Simulation summary

| compound | symmetry | theory | theoretical band-gap energy [eV] |
|---|---|---|---|
| OsIr2 | Immm | r2SCAN+rVV10 | 0.00 |
| Zn3Ga4N6 | P63mc | r2SCAN meta-GGA | 0.43 |
| MgY2Te4 | R-3m | G0W0 with spin-orbit coupling | 2.06 |
| Cs2GeTeS2 | C2/m | r2SCAN+rVV10 | 1.22 |